First-principles data

revPBE+D3 gives TaCl$_5$ (#12) a formation energy of -1.5 eV per atom. In the lab, it shows a formation enthalpy of -859 kJ/mol (monoclinic, 298 K).
RPA predicts that α-BeCl$_2$ (#72) (at the r2SCAN+rVV10 geometry) has a formation energy of -1.7 eV per atom. Experiment gives it a formation enthalpy of -490.8 kJ/mol (orthorhombic, 298 K).